| compound | space group | theory | remark | HSE06 mean altermagnetic band splitting [eV] |
|---|---|---|---|---|
| Pd3F10 | C2/m | a test of r2SCAN's magnetic order (no splitting calculated) | - | 0.000 |
| Rb2MnCl5 | P4/mmm | a test of r2SCAN+U+rVV10's magnetic order (no splitting calculated) | - | 0.000 |
| manganese(II) selenite | Pnma | a study of an altermagnet's splitting in HSE06 (with r2SCAN+rVV10's k-mesh correction) | from a coarse k-mesh | 0.007 |
| NiFeO(AsO4) | C2/c | a study of an altermagnet's splitting in HSE06 (with r2SCAN's k-mesh correction) | from a coarse k-mesh | 0.101 |
| Li2MnTeSe | P42mc | a test of r2SCAN's magnetic order (no splitting calculated) | - | 0.000 |
| Li6VCl8 | Fm-3m | a test of r2SCAN's magnetic order (no splitting calculated) | - | 0.000 |